[DFT-LDA] Cl4Cs2F2Ge [I4/mmm], Ga_Ge center, 1 out of 4 (remark: doubtful): cell spin magnetic moment = 0.000 μ_B, highest spin moment of any atom = 0.000 μ_B
[DFT (r2SCAN)] Ba3La4O9 [R3], P substituting for O (site 3 of 3), 1 in 18: cell spin magnetic moment = 1 μ_B, highest spin moment of any atom = 0.624 μ_B
[r2SCAN+rVV10] Mn2GeBr6 [C2/m], Se substituting for Br (next to 2 Ge and 1 Mn), 1 in 24: cell spin magnetic moment = 39 μ_B, highest spin moment of any atom = 4.602 μ_B
[HLE17] Rb2AuCl [R-3m], neutral Cl vacancy, 28-atom cell (remark: doubtful): cell spin magnetic moment = 1 μ_B
[hybrid DFT (HSE06)] CrHf2N4Ti [I-4m2], W_Cr center, 1 out of 4 (remark: doubtful): cell spin magnetic moment = 9.081 μ_B
[DFT (PBEsol)] AgAuCl6Fr2 [I4/mmm], neutral Ag_i center, supercell of 30 atoms (remark: doubtful: the moment doesn't fit the electron count, so bands are partly filled on this k-mesh): cell spin magnetic moment = 0.539 μ_B, highest spin moment of any atom = 0.088 μ_B
[hybrid DFT (HSE06)] neptunium diarsenide [P4/nmm], neutral Np_i center, supercell of 24 atoms (remark: doubtful): cell spin magnetic moment = 26.73 μ_B
[vdW-DF-C09] trirutile nickel tantalate, Hf_Ni center, 1 out of 4: cell spin magnetic moment = 4 μ_B, highest spin moment of any atom = 1.262 μ_B
[optB86b-vdW] TlP5 [Pmc21], Si substituting for P (site 4 of 8), 1 in 20 (remark: doubtful): cell spin magnetic moment = 0.335 μ_B, highest spin moment of any atom = 0.066 μ_B
[optPBE-vdW] Ge7Si [Pm], neutral V_Si center, supercell of 32 atoms (remark: doubtful): cell spin magnetic moment = 0.311 μ_B, highest spin moment of any atom = 0.048 μ_B
[WC] BZO [I4/mcm], Bi_Zr center, 1 out of 8 (remark: doubtful): cell spin magnetic moment = 0.101 μ_B, highest spin moment of any atom = 0.019 μ_B
[BLYP] potassium tantalum oxide [Pm-3m], Pt_Ta center, 1 out of 7: cell spin magnetic moment = 1 μ_B, highest spin moment of any atom = 0.307 μ_B
[DFT (PBEsol)] wolframite-type nickel(II) tungstate, As_W center, 25% As doping (remark: not the ground state): cell spin magnetic moment = 7 μ_B, highest spin moment of any atom = 1.461 μ_B
[PBEsol+D3] CdHgMg2Te4 [I-4], Bi_Te center, 1 out of 16 (remark: doubtful): cell spin magnetic moment = 1 μ_B, highest spin moment of any atom = 0.429 μ_B
[WC] CdHg3S5Zn [Cm], neutral Hg_S center (site 1 of 5), supercell of 30 atoms (remark: doubtful): cell spin magnetic moment = 0.002 μ_B
[r2SCAN+D3(BJ)-ATM] stannite Cu2HgGeS4 [I-42m], Nb substituting for Hg, 1 in 5: cell spin magnetic moment = 1 μ_B, highest spin moment of any atom = 0.702 μ_B
[DFT (r2SCAN)] GeO4Sn [Cmmm], Fe_Ge center, 1 out of 8: cell spin magnetic moment = 4 μ_B, highest spin moment of any atom = 3.271 μ_B
[DFT (PBEsol)] La2NiO4 [Cmce], Pb substituting for La, 12.5% Pb (remark: doubtful): cell spin magnetic moment = 3.59 μ_B, highest spin moment of any atom = 0.713 μ_B
[r2SCAN+D3(BJ)] GaPSe4 [P-42c], Cl_Se center, 1 out of 32: cell spin magnetic moment = 1 μ_B, highest spin moment of any atom = 0.224 μ_B
[DFT (PBEsol)] BaBi4Mg2Sr [I4mm], Pb_Bi center (site 2 of 3), 1 out of 20 (remark: doubtful: the moment doesn't fit the electron count, so bands are partly filled on this k-mesh): cell spin magnetic moment = 0.881 μ_B, highest spin moment of any atom = 0.040 μ_B
[optB88-vdW] strontium stannate [Imma], Re_Sr center, 1 out of 8 (remark: doubtful: the moment doesn't fit the electron count, so bands are partly filled on this k-mesh): cell spin magnetic moment = 3.957 μ_B, highest spin moment of any atom = 3.074 μ_B
[DFT (PBEsol)] KSbZn [P-6m2], Li_Zn center, 1 out of 8 (remark: doubtful): cell spin magnetic moment = 0.287 μ_B, highest spin moment of any atom = 0.031 μ_B
[DFT (PBEsol)] AlB2N3 [Pm], neutral N_i center, supercell of 48 atoms: cell spin magnetic moment = 1 μ_B, highest spin moment of any atom = 0.362 μ_B
[r2SCAN+D4] BeI4Zn [C2], Te_I center, 1 out of 24: cell spin magnetic moment = 1 μ_B, highest spin moment of any atom = 0.388 μ_B